First-principles data

r²SCAN+rVV10 gives Ca2AuN (Cmcm) a second-largest principal plasma energy ħω_p as a fraction of the largest of 0.72.